DFT results

DFT-r2SCAN predicts that an O atom (bonded to 1 In, 1 Ga and 2 Zn; 3.05 Å from the defect) at an O vacancy (charge +2; the missing O was bonded to 2 Ga and 1 Zn; nearest metals Ga at 2.3 Å, Zn at 2.6 Å, Ga at 3.0 Å, Ga at 3.4 Å and Zn at 3.4 Å) in InGaZnO4 (amorphous) (remark: such values missed their lab check; a learned potential made the glass) has a ¹⁷O C_Q of -1.24 MHz and a η_Q of 0.78.